First-principles data

Ge₂STe [R3m], +0.75% biaxial strain in the (0001) plane
functional: rev-vdW-DF2
remark: doubtful
directionally averaged hole effective mass (harmonic mean): 0.155 m_0

cubic boron monophosphide
functional: DFT-LDA
directionally averaged hole effective mass (harmonic mean): 0.287 m_0

cubic boron monoarsenide [F4̄3m], +3% biaxial strain in the (001) plane, other dimensions held
functional: GGA-PBE
directionally averaged hole effective mass (harmonic mean): 0.215 m_0
energy relative to the unstrained structure: 23.17 meV atom⁻¹
avg. in-plane stress (+ = tension): 8.754 GPa

Ga₂AlN₃ [Imm2]
functional: r2SCAN+D4
directionally averaged hole effective mass (harmonic mean): 0.496 m_0

GaAl₂NP₂ [P3m1]
functional: r2SCAN+rVV10
directionally averaged hole effective mass (harmonic mean): 0.318 m_0

MgZnSSe [P3m1], at 3 GPa
functional: GGA-PBEsol
directionally averaged hole effective mass (harmonic mean): 0.516 m_0

CaMg₂Sb₂ [P3̄m1], -1.5% biaxial strain in the (0001) plane, other dimensions held
functional: GGA-PBEsol
directionally averaged hole effective mass (harmonic mean): 0.216 m_0
energy relative to the unstrained structure: 4.641 meV atom⁻¹
avg. in-plane stress (+ = tension): -1.809 GPa

indium monophosphide, at 4 GPa
functional: PBEsol+D3(BJ)
directionally averaged hole effective mass (harmonic mean): 0.160 m_0
measured: InP (zincblende, F-43m) at ambient pressure: hole mass 0.6 m_e

BN [F-43m], -1.2% uniaxial strain along [110]
functional: DFT-LDA
directionally averaged hole effective mass (harmonic mean): 0.544 m_0
energy relative to the unstrained structure: 2.482 meV atom⁻¹
σ_uniaxial (tensile > 0): -11.65 GPa

Al₂PAs [P3m1], +2.4% biaxial strain in the (11-20) plane
functional: GGA-PBE
directionally averaged hole effective mass (harmonic mean): 0.296 m_0
energy relative to the unstrained structure: 12.00 meV atom⁻¹
avg. in-plane stress (+ = tension): 3.569 GPa

beryllium tungstate [F4̄3m]
functional: r²SCAN
remark: doubtful
directionally averaged hole effective mass (harmonic mean): 2.326 m_0

ScAgO₂ [P6₃/mmc]
functional: DFT-LDA
directionally averaged hole effective mass (harmonic mean): 1.393 m_0

HgMgSeTe [Pmm2]
functional: GGA-PBEsol
directionally averaged hole effective mass (harmonic mean): 0.141 m_0
Voigt–Reuss–Hill shear modulus: 13.31 GPa
aggregate Young's modulus Y (VRH): 36.19 GPa
VRH Poisson's ratio: 0.360
isotropic aggregate VP: 3.223 km/s

stishovite (SiO2) [P42/mnm]
functional: AM05
directionally averaged hole effective mass (harmonic mean): 1.216 m_0

HAlO2 [Pmn21], +1.5% biaxial strain in the (001) plane
functional: PBE+D3(BJ)
remark: doubtful
directionally averaged hole effective mass (harmonic mean): 1.117 m_0

CdZnSSe [R3m]
functional: MS2
directionally averaged hole effective mass (harmonic mean): 0.298 m_0

calcite-type ScBO3 [R-3c]
functional: DFT-LDA
directionally averaged hole effective mass (harmonic mean): 1.632 m_0

titanium(IV) oxide-II
functional: GGA-PBEsol
directionally averaged hole effective mass (harmonic mean): 1.475 m_0
measured: TiO2 (anatase, I41/amd): hole mass 0.8 m_e (298 K)

In₃GaN₄ [R3̄m]
functional: WC
remark: doubtful: the gap is so narrow that the bands may be inverted
directionally averaged hole effective mass (harmonic mean): 0.603 m_0

rhombohedral potassium metaniobate, at 6 GPa
functional: optB88-vdW
remark: doubtful
directionally averaged hole effective mass (harmonic mean): 1.495 m_0

SrGaSnH [P3m1]
functional: GGA-PBEsol
directionally averaged hole effective mass (harmonic mean): 0.070 m_0
Voigt–Reuss–Hill shear modulus: 33.85 GPa
aggregate Young's modulus Y (VRH): 80.94 GPa
elastic stiffness constant C11: 117.2 GPa
elastic stiffness constant C12: 29.45 GPa

CaZn2As2 [P-3m1]
functional: r²SCAN
directionally averaged hole effective mass (harmonic mean): 0.180 m_0

zinc monoxide, -2.25% biaxial strain in the (0001) plane
functional: DFT-LDA
directionally averaged hole effective mass (harmonic mean): 0.459 m_0
energy relative to the unstrained structure: 8.784 meV atom⁻¹
avg. in-plane stress (+ = tension): -5.459 GPa
measured: unstrained ZnO (wurtzite, P63mc): hole mass 0.59 m_e

GaBP₂ [P3m1], +1.2% biaxial strain in the (0001) plane
functional: GGA-PBEsol
directionally averaged hole effective mass (harmonic mean): 0.317 m_0
energy relative to the unstrained structure: 3.462 meV atom⁻¹
avg. in-plane stress (+ = tension): 2.962 GPa